Computed values

Compound  System  Functional  Remark  Average angle between the molecular tails and the surface normal [degrees]
pristine (100) face of TiN  ordered monolayer of the alkyne C8H6 (R-C≡CH → RCC* + ½ H2, R = phenyl), areal density 3.2 nm⁻², 2-molecule supercell  rev-vdW-DF2  this kind of calculation missed its lab check; such tilts were far too large  53